DFT results

compound; space group; system; theory; remark; energy of formation [eV]
ScAgGa; P-6m2, no. 187; neutral Sc-site vacancy (V_{Sc}), 36 atoms per supercell, pure elements as reference; r2SCAN+SOC; -; 2.46
CuIn₄MnSe₈; R3m, no. 160; neutral interstitial In (Inᵢ), 28 atoms per supercell, pure elements as reference; r2SCAN meta-GGA; -; -0.40
Fe7Ga; I4/mmm; neutral Ga vacancy, 32-atom cell, Ga-rich; DFT (PBEsol); -; 2.92
Mg₂HfPt₃; P-3m1, no. 164; neutral antisite Pt on the Hf sublattice (Pt_{Hf}), 36 atoms per supercell, pure elements as reference; HSE06 hybrid DFT; doubtful: it includes the strain energy of another functional's geometry; 1.80
Ba₈Pd₃Cu; R-3m, no. 166; neutral interstitial Pd (Pdᵢ), 24 atoms per supercell, pure elements as reference; HSE06 hybrid DFT; doubtful: it includes the strain energy of another functional's geometry; -1.27
Ba₂ScTaO₆; P4/mmm, no. 123; neutral Ba-site vacancy (V_{Ba}), 30 atoms per supercell, pure elements as reference; r2SCAN meta-GGA; -; 9.11
Ba3SrMg4; P4/mmm; neutral Mg vacancy (8-fold site), 32-atom cell, from the pure elements; DFT (PBEsol); -; 0.61
MgTiPd₁₄; P4/mmm, no. 123; neutral antisite Mg on the Pd sublattice (Mg_{Pd}) (site 2 of 5), 32 atoms per supercell, pure elements as reference; PET-OMAD-S (machine-learned potential); -; -1.91
Pt₂AgTe₃; P-3m1, no. 164; neutral antisite Te on the Pt sublattice (Te_{Pt}) (next to 2 Ag and 4 Te), 36 atoms per supercell, pure elements as reference; DFT (PBEsol); -; 1.02
LaIr₃Pt₂; P6/mmm, no. 191; neutral antisite Ir on the Pt sublattice (Ir_{Pt}), 36 atoms per supercell, pure elements as reference; PET-OMAD-S (machine-learned potential); -; 0.63
BiSO; I4/mmm, no. 139; neutral O-site vacancy (V_{O}), 30 atoms per supercell, pure elements as reference; HSE06 hybrid DFT; doubtful: it includes the strain energy of another functional's geometry; 3.36
Y₃Sc₂Al₃O₁₂ garnet; -; neutral antisite Sc on the Y sublattice (Sc_{Y}), 80 atoms per supercell, pure elements as reference; PET-OMat-S (machine-learned potential); -; 1.05